- 1T-titanium diselenide (space group No. 164): optB86b-vdW calculated density 5.30 g/cm^3, E_compound − E_competing phases -32 meV per atom, total density of states (TDOS) at EF 0.32 per eV per atom [experimental value: density 5.26 g/cm³ (hexagonal)]
- trigonal Mg₂AlN₂ (space group No. 164): r2SCAN+rVV10 calculated density 2.86 g/cm^3, E_compound − E_competing phases 216 meV per atom, crystal binding energy relative to isolated atoms 4.33 eV/atom, total density of states (TDOS) at EF 0.17 per eV per atom
- KTl2Pt2Ir3Te10 (space group C2/m): r²SCAN calculated density 8.06 g/cm^3, E_compound − E_competing phases 73 meV per atom, crystal binding energy relative to isolated atoms 3.77 eV/atom
- orthorhombic La₂NiIrSi₂ (space group No. 44): revTPSS calculated density 7.87 g/cm^3, total density of states (TDOS) at EF 0.72 per eV per atom
- tetragonal LiRhCuSb (space group No. 129): GGA-PBEsol calculated density 8.52 g/cm^3, total density of states (TDOS) at EF 0.41 per eV per atom
- WMo (space group Fd-3m): r²SCAN calculated density 14.72 g/cm^3, E_compound − E_competing phases 7 meV per atom, crystal binding energy relative to isolated atoms 6.80 eV/atom, total density of states (TDOS) at EF 0.51 per eV per atom
- monoclinic Ba₅Nb₅O₁₄ (space group No. 10): r²SCAN calculated density 6.63 g/cm^3, E_compound − E_competing phases 67 meV per atom, crystal binding energy relative to isolated atoms 6.38 eV/atom, total density of states (TDOS) at EF 0.17 per eV per atom
- rhombohedral beryllium telluride (BeTe) (space group No. 160): r²SCAN calculated density 5.01 g/cm^3, crystal binding energy relative to isolated atoms 3.49 eV/atom [experimental value: BeTe (F-43m): cohesive energy 661 kJ/mol, or 3.43 eV per atom (heats of formation); BeTe (zincblende, F-43m): density 5.09 g/cm³ (calculated density)]
- orthorhombic CsGaBi₂Sb₂ (space group No. 62): r2SCAN+rVV10 calculated density 6.56 g/cm^3, E_compound − E_competing phases -13 meV per atom, crystal binding energy relative to isolated atoms 2.72 eV/atom
- orthorhombic Rb₄FeCrO₈ (space group No. 31): r2SCAN+U calculated density 3.73 g/cm^3, E_compound − E_competing phases 30 meV per atom
- hexagonal Sc₂Mg₃Ga₂B₈ (space group No. 187): r²SCAN calculated density 3.68 g/cm^3, crystal binding energy relative to isolated atoms 4.88 eV/atom, total density of states (TDOS) at EF 0.281 per eV per atom
- orthorhombic Cs₂Er₂W₂SiO₁₂ (space group No. 19): PBE0 calculated density 5.59 g/cm^3, E_compound − E_competing phases 35 meV per atom
- NaWO3 (space group Pm-3m): r²SCAN calculated density 7.27 g/cm^3, E_compound − E_competing phases 4 meV per atom, crystal binding energy relative to isolated atoms 5.80 eV/atom, total density of states (TDOS) at EF 0.19 per eV per atom
- tetragonal Sc₃Ge₂Se₃ (space group No. 139): GGA-PBEsol calculated density 5.38 g/cm^3, E_compound − E_competing phases 18 meV per atom, total density of states (TDOS) at EF 0.32 per eV per atom
- Ca2Ni15Sb2 (space group R-3m): r²SCAN calculated density 7.89 g/cm^3, E_compound − E_competing phases 228 meV per atom, crystal binding energy relative to isolated atoms 4.15 eV/atom, total density of states (TDOS) at EF 0.86 per eV per atom
- orthorhombic CuAlTeSe (space group No. 17): r2SCAN+rVV10 calculated density 5.12 g/cm^3, E_compound − E_competing phases 35 meV per atom, crystal binding energy relative to isolated atoms 3.79 eV/atom
- tetragonal Cu₂PdO₄ (space group No. 88): r2SCAN+U calculated density 5.36 g/cm^3, E_compound − E_competing phases 153 meV per atom, total density of states (TDOS) at EF 0.34 per eV per atom
- monoclinic Cs₃CuSiSe₄ (space group No. 8): r²SCAN calculated density 4.20 g/cm^3, E_compound − E_competing phases 28 meV per atom, crystal binding energy relative to isolated atoms 3.36 eV/atom
- trigonal Li₂HfAs₂ (space group No. 164): HSEsol calculated density 6.35 g/cm^3, E_compound − E_competing phases -31 meV per atom
- trigonal Sc₉Re₁₂Ir₈N₆ (space group No. 149): r²SCAN calculated density 14.41 g/cm^3, E_compound − E_competing phases 182 meV per atom, crystal binding energy relative to isolated atoms 6.95 eV/atom, total density of states (TDOS) at EF 0.55 per eV per atom
- Na2NiSnO4 (space group P2/m): r2SCAN+U calculated density 5.32 g/cm^3, E_compound − E_competing phases 9 meV per atom
- orthorhombic LiMnIr₆ (space group No. 47): r²SCAN calculated density 18.39 g/cm^3, E_compound − E_competing phases 107 meV per atom, crystal binding energy relative to isolated atoms 6.06 eV/atom, total density of states (TDOS) at EF 0.84 per eV per atom
- tetragonal RhSnSbO₆ (space group No. 102): r²SCAN calculated density 7.07 g/cm^3, E_compound − E_competing phases 2 meV per atom, crystal binding energy relative to isolated atoms 4.63 eV/atom
- tetragonal BaSr₄MgSiTe₄ (space group No. 129): r²SCAN calculated density 4.43 g/cm^3, E_compound − E_competing phases 37 meV per atom, crystal binding energy relative to isolated atoms 3.84 eV/atom, total density of states (TDOS) at EF 0.08 per eV per atom